Simulation summary

| Formula | System | Theory | Remark | Formation energy with Fermi level in mid gap [eV] | Most stable charge with Fermi level in mid gap [e] |
|---|---|---|---|---|---|
| α-germanium | substitutional Hf dopant (Hf_Ge), μi = μi(pure element) for every species | rev-vdW-DF2 with HSE06 band edges | an unsure finite-size correction; not checked against measurements | 1.41 | 0.00 |